First-principles data

* amorphous indium-zinc oxide (2:1 In:Zn), O atom (bonded to 2 In and 1 Zn; 3.04 Å from the defect) at an O vacancy holding two H (charge +2; as one H on metal and a hydroxyl; the missing O was bonded to 2 In and 2 Zn; nearest metals Zn at 2.2 Å, In at 2.2 Å, Zn at 2.3 Å, In at 2.6 Å and In at 2.9 Å): LAK on r2SCAN geometries (remark: such values missed their lab check; a learned potential made the glass; includes a lasting rearrangement of the glass) ¹⁷O quadrupolar coupling constant C_Q 4.95 MHz
* amorphous gallium-zinc oxide (1:5 Ga:Zn), O atom (bonded to 1 Ga and 3 Zn; 3.36 Å from the defect) at an O vacancy with one H 2.3 Å away (charge -1; as H on metal; the missing O was bonded to 1 Ga and 3 Zn; the metals nearest to the vacant site are Zn at 1.3 Å, Ga at 1.5 Å, Zn at 2.0 Å, Zn at 2.4 Å and Zn at 3.5 Å): LAK on r2SCAN geometries (remark: such values missed their lab check; a learned potential made the glass; metals trap two of the electrons, and in HSE06 such forms are almost never as stable as charge +1) ¹⁷O quadrupolar coupling constant C_Q 2.15 MHz
* amorphous indium-zinc oxide (1:1 In:Zn), O atom (bonded to 3 In and 1 Zn; 3.94 Å from the defect) at interstitial H (charge -1; as a hydroxyl; nearest metals In at 2.5 Å, In at 2.5 Å, In at 2.7 Å, Zn at 2.8 Å and In at 2.9 Å): LAK on r2SCAN geometries (remark: such values missed their lab check; a learned potential made the glass; it may ionize in a larger cell; metals trap two of the electrons, and in HSE06 such forms are almost never as stable as charge +1) ¹⁷O quadrupolar coupling constant C_Q -1.97 MHz
* amorphous gallium-zinc oxide (2:1 Ga:Zn), O atom (bonded to 3 Ga; 1.93 Å from the defect) at interstitial H (charge +1; as a hydroxyl; nearest metals Zn at 2.3 Å, Ga at 2.4 Å, Ga at 2.9 Å, Zn at 3.0 Å and Ga at 3.1 Å): DFT-r2SCAN (remark: such values missed their lab check; a learned potential made the glass; includes a lasting rearrangement of the glass) ¹⁷O quadrupolar coupling constant C_Q 4.16 MHz, electric-field-gradient (EFG) asymmetry η 0.56
* amorphous Ga2O3 (a-Ga2O3), O atom (bonded to 3 Ga; 3.11 Å from the defect) at interstitial H (charge -1; as a hydroxyl; nearest metals Ga at 2.5 Å, Ga at 2.5 Å, Ga at 2.8 Å, Ga at 2.9 Å and Ga at 3.1 Å): HSE06 on r2SCAN geometries (remark: such values missed their lab check; a learned potential made the glass; metals trap two of the electrons) ¹⁷O quadrupolar coupling constant C_Q 5.31 MHz
* a-InGaZnO (In:Ga:Zn = 1:3:2), O atom (bonded to 3 Ga; 2.83 Å from the defect) at an O vacancy holding one H (charge -1; as H on metal; the missing O was bonded to 2 Ga and 1 Zn; nearest metals Ga at 1.5 Å, Ga at 1.7 Å, Zn at 2.3 Å, Ga at 3.2 Å and Ga at 3.3 Å): HSE06 on r2SCAN geometries (remark: such values missed their lab check; a learned potential made the glass; metals trap two of the electrons, and in HSE06 such forms are almost never as stable as charge +1) ¹⁷O quadrupolar coupling constant C_Q 5.94 MHz
* amorphous indium-gallium oxide (1:2 In:Ga), O atom (bonded to 2 In and 1 Ga; 3.54 Å from the defect) at interstitial H (charge +1; as a hydroxyl; nearest metals Ga at 2.3 Å, Ga at 2.7 Å, In at 2.7 Å, Ga at 2.8 Å and Ga at 2.9 Å): DFT-r2SCAN (remark: such values missed their lab check; a learned potential made the glass; includes a lasting rearrangement of the glass) ¹⁷O quadrupolar coupling constant C_Q 5.60 MHz, electric-field-gradient (EFG) asymmetry η 0.49
* amorphous gallium-zinc oxide (5:1 Ga:Zn), O atom (bonded to 3 Ga; 2.30 Å from the defect) at interstitial H (charge +1; as a hydroxyl; nearest metals Ga at 2.3 Å, Ga at 2.3 Å, Ga at 2.5 Å, Ga at 3.3 Å and Ga at 3.3 Å): LAK on r2SCAN geometries (remark: such values missed their lab check; a learned potential made the glass) ¹⁷O quadrupolar coupling constant C_Q 4.81 MHz
* a-InGaZnO (In:Ga:Zn = 1:3:6), O atom (bonded to 1 In, 1 Ga and 2 Zn; 3.37 Å from the defect) at an O vacancy (charge +2; the missing O was bonded to 2 Ga and 1 Zn; nearest metals Ga at 2.0 Å, Zn at 2.5 Å, Zn at 3.1 Å, Ga at 3.2 Å and Zn at 3.4 Å): DFT-r2SCAN (remark: such values missed their lab check; a learned potential made the glass; includes a lasting rearrangement of the glass) ¹⁷O quadrupolar coupling constant C_Q -3.60 MHz, electric-field-gradient (EFG) asymmetry η 0.34
* a-InGaZnO (In:Ga:Zn = 2:1:3), O atom (bonded to 1 In and 3 Zn; 3.49 Å from the defect) at interstitial H (charge +1; as a hydroxyl; nearest metals In at 2.5 Å, Zn at 2.6 Å, In at 2.6 Å, Zn at 2.7 Å and Zn at 2.8 Å): LAK on r2SCAN geometries (remark: such values missed their lab check; a learned potential made the glass) ¹⁷O quadrupolar coupling constant C_Q 2.11 MHz
* amorphous Ga-Zn oxide (Ga:Zn = 1:1), O atom (bonded to 2 Ga and 2 Zn at 1.85 to 2.15 Å) (the lower in coupling of 2 such), defect-free, quenched sample 3: r2SCAN with semicore states (remark: such values missed their lab check; a learned potential made the glass) ¹⁷O quadrupolar coupling constant C_Q -2.75 MHz
* a-InGaZnO (In:Ga:Zn = 1:2:1), O atom (bonded to 2 Ga and 1 Zn at 1.84 to 1.93 Å), undefected host, quenched structure no. 5: LAK on r2SCAN geometries (remark: such values missed their lab check; a learned potential made the glass) ¹⁷O quadrupolar coupling constant C_Q 5.87 MHz